DFT results

crystal; system; functional; remark; formation energy (charge -1) [eV]; formation energy (charge -2) [eV]
interstitial O near the SiO2/Si(001) interface with 1.5% in-plane biaxial compression; 0.1 Å deep on the Si side of interface 1, 2 Si bonds for q = 0, 2 Si bonds for q = -2, EF = E_VBM(Si), μ from O2 molecules; r2SCAN; "one site in one model; its rebonding leaves an atom further out short of a bond; not checked against measurements"; -0.83; -0.16